First-principles data

[a fit to the RPA's screening (on r²SCAN's bands)] monoclinic BaAs2S4 (space group Cc, #9): screening wavenumber = 1.22 Å⁻¹
[r²SCAN+rVV10] tetragonal Ga4SnSb2Te (space group I-42m, #121): mass per unit volume = 5.50 g/cm³, signed distance to the hull of all other phases (positive above) = 20 meV atom⁻¹, atomization energy per atom = 3.13 eV/atom
[r²SCAN] LaRh2In2 (space group P4/nmm): E_f = -0.6 eV/atom
[HSE] rhombohedral Li2TcI6 (space group R-3, #148): computed electronic band gap = 1.8 eV
[r²SCAN] orthorhombic Ir3Zn5 (100) (space group Cmmm, #65): surface formation energy = 1.6 J m⁻²
[r²SCAN] triclinic Hf3TiO8 (space group P-1, #2): magnetic moment per atom = 0.0 μ_B/atom
[r²SCAN] orthorhombic Sc2InSe4 (space group Cmcm, #63): shear modulus = 29 GPa, Young's modulus = 75 GPa
[r²SCAN] Ba2Ca2Cu3HgO8 (space group P4/mmm): mass per unit volume = 6.11 g/cm³, signed distance to the hull of all other phases (positive above) = 3 meV atom⁻¹, atomization energy per atom = 4.61 eV/atom, DOS at EF = 0.02 per eV per atom
[r²SCAN+rVV10] trigonal BiSiTe3 (0001) (space group P-31m, #162): semilocal EA = 4.13 eV, semi-local DFT ionization potential (IP) = 4.91 eV
[r²SCAN+U] triclinic LuY7Cr8Te8O48 (001) (space group P-1, #2): surface formation energy = 1.5 J m⁻²
[the study of doping limits (r²SCAN, against HSE06's band edges)] orthorhombic PtGeS (space group Pca2_1, #29): n-type pinning energy below the CBM = -0.80 eV, p-type doping limit above the VBM = -0.40 eV, lower of the n-type and p-type doping limits = -0.80 eV
[HSE06 with spin-orbit coupling where it matters, at 300 K] monoclinic AgCuIn2Te2Se2 (space group C2, #5): density of states effective mass of holes calculated with the HSE06 hybrid functional = 0.42 m_e